DFT results

| compound | system | theory | remark | result |
|---|---|---|---|---|
| otherwise H-covered 3C-SiC(001)-2×1 | reaction SiHCl(g) → SiHCl* (addition to dangling bonds; the Si atom bridges the two sites) at the two atoms of one dimer (bare Si and bare Si), 1.52 nm² cell | r2SCAN+rVV10 | other bonds change too; the product isn't quite the equation's | difference in zero-point energy between the product and the separated reactants (product minus reactants) 0.12 eV |
| W_6 on hydroxylated monoclinic HfO2(-111), terminal OH density 2.3 nm⁻², bridging OH density 2.3 nm⁻² | unreacted with the surface | DFT-PBEsol | the same calculation in r2SCAN+rVV10 missed its lab check; rests on an intact structure that is metastable against reacting with the surface; a lower structure may have been missed; the flat form isn't level | flat-lying to heaped or upright conversion energy -3.01 eV |
| the aqueous oxidation of the Si-Si bond of SiH2(OH)-SiH3 (a cluster model of silicon) by H2O2 with HF | 3 further explicit waters, etchant at 1 mol/L, its parts already together, multistep oxidation | ωB97M-V/SMD//B3LYP-D4 | this method missed its lab check; the change with temperature is unreliable | effective activation Gibbs energy at 80 °C (maximum rise above the lowest preceding minimum, reactants included) 109.8 kJ mol⁻¹; log10(k_Eyring/s⁻¹) per bond at 80 °C with 1 mol/L pre-associated etchant -3.4 |
| In-Ga-Zn oxide (amorphous, 1:1:4 metal atomic ratio) | O atom (bonded to 4 Zn; 3.51 Å from the defect) at an O vacancy holding one H (charge -1; as H on metal; the missing O was bonded to 1 In and 2 Zn; nearest metals Zn at 1.6 Å, Zn at 1.8 Å, In at 1.8 Å, In at 2.8 Å and Zn at 2.8 Å) | DFT-r2SCAN | not checked against measurements; a learned potential made the glass; metals trap two of the electrons, and in HSE06 such forms are almost never as stable as charge +1; without the cell's charged background, about 0.2 eV higher per unit of positive charge; with the core hole its sign may differ | initial-state ΔBE(O 1s) vs. the O mean in the defect-free film 0.50 eV; defect-induced initial-state shift in the O 1s binding energy of the same atom -0.14 eV |
| Ge(100)-p(2×2) (clean, buckled dimers) | N atom (in C2H6N; bonded to 2 C, and to Ge of the surface) of the adsorbed product of the step Ti(NMe2)4 → Ti(NMe2)3* + NMe2*, adsorption density 0.78 nm⁻² | HSE06 ΔSCF on r2SCAN+rVV10 geometries | not checked against measurements; the product may have lower forms | N 1s binding energy minus that of N bonded to 2 C and Ti in gas-phase Ti(NMe2)4 -0.35 eV |
| a bilayer of GaSe-type Ga2SSe (Se-Ga-Ga-S from the bottom) on GaSe-type Ga2SSe (S-Ga-Ga-Se from the bottom) in AbbA AbbA stacking | sites lettered from the bottom, anions in capitals | DFT (LDA) | not checked against measurements | energy referenced to the AbbA BccB configuration 51.81 meV per unit cell; interlayer gap Δz between the interfacial atomic planes 3.821 Å |
| interstitial Co atom in amorphous SiOC with 9% C and no H | charge 0 e, most stable site in each amorphous cell, cell-averaged | PBEsol on r2SCAN geometries | not checked against measurements; the glass is a bond-switching model; an electronic state is unsure; this method may prefer other sites | E_sol (ref. bulk Co) 3.05 eV; solution energy (atomic Co reference) -2.77 eV |
| near-interface O vacancy in HfO2/GaAs(110) | a-HfO2 region, 2.0 Å from interface 1 (top face of GaAs(110) facing HfO2), 3-fold coordinated to Hf | DFT-r2SCAN | one site in one model; a lower structure may be missing; the same calculation in HSE06 missed its lab check | effective correlation energy U_eff at charge state +1 0.29 eV |
| aqueous reduction reaction [Ni(NH3)(H2O)5]³⁺ + e⁻ ⟶ [Ni(NH3)(H2O)5]²⁺ | - | ωB97M-V/C-PCM//B3LYP-D4 with no outer waters and a literature proton hydration energy | the same calculation in ωB97M-V/SMD missed its lab check | standard electrode potential vs SHE 4.06 V |
| baddeleyite (O2Zr) | C dopant on an O site paired with a Sr dopant on a Zr site, charge +2, at a 3-fold site of O, C1 symmetry, atom: the defect's C, with 2 O and 2 Zr as neighbours | DFT-r2SCAN | the structure may be metastable in r2SCAN | Einstein frequency along the stiffest axis (all other atoms fixed) 1096 cm^-1; Einstein-oscillator wavenumber ν̃_E for one atom vibrating along its second-stiffest axis in an otherwise rigid lattice 1000 cm^-1; lowest vibrational wavenumber from the single-atom partial Hessian (all other atoms frozen) 540 cm^-1 |
| amorphous GaF3 | reaction Ga(PMe3)* + PMe3(g) → Ga(PMe3)2* at a top Ga atom (originally bonded to 5 F), 1.39 nm² cell | ωB97M-V//r2SCAN+rVV10 | not checked against measurements; a state may be metastable; one site of one small amorphous model | ΔE_uptake of the ligand -1.76 eV |
| Si | Au on a lattice site paired with an interstitial Na atom, charge -1, spin 1/2, about C1 symmetry, nucleus: Si with 4 Si at 2.35 to 2.36 Å, 3.83 Å from the atom with the most spin | r2SCAN on HSE06 geometries | - | spin density integrated over the atom's Voronoi cell 0.028 electrons |
| short-circuited TiN(111)/Al0.67Sc0.33N(0001)/TiN(111) capacitor with a wurtzite film and Ti-terminated electrodes | 8 cation planes thick, ordered alloy with zigzag chains of the rarer cation, rock-salt TiN strained to fit the film, single domain, with Al in place of the metal of the electrode's first plane at its top interface, polarized toward the top interface | RPBE on r2SCAN+rVV10 geometries | not checked against measurements; the electrode is strained by up to 5.6% | out-of-plane electric field in the film (negative when opposite to the polarization) 5.1 MV/cm |
| otherwise clean AlSb(110) | reaction Cl* + H* → HCl(g) (recombinative desorption) at two top atoms that face each other across a trough (Al-Cl and Sb-H), 1.61 nm² cell | ωB97M-V//r2SCAN+rVV10 | r2SCAN+rVV10 missed its lab check on barriers; a lower path may exist; no saddle was found | activation energy E_a 1.39 eV |
| CNH2(ads) → NH2(ads) + C(ads) on the mixed Al/Cu-terminated θ-CuAl2(101) surface | - | harmonic transition-state theory on optB88-vdW//rev-vdW-DF2 | the same calculation in rev-vdW-DF2 missed its lab check on barriers | log10 of the forward rate constant in s⁻¹ at 200 °C 7.0; log10 of the forward rate constant in s⁻¹ at 300 °C 8.2; log10 of the forward rate constant in s⁻¹ at 400 °C 9.1 |
| one Se atom on free-standing monolayer h-BN with a four-vacancy pore of one removed N and its three neighbours, its 6 rim atoms exchanged for O | - | rev-vdW-DF2 on r2SCAN+rVV10 geometries | r2SCAN+rVV10 missed the one such barrier measured; the atom probably desorbs more easily than it passes; partly strain, at r2SCAN+rVV10's lattice constant | activation energy for crossing the sheet from the site where it lands 1.30 eV |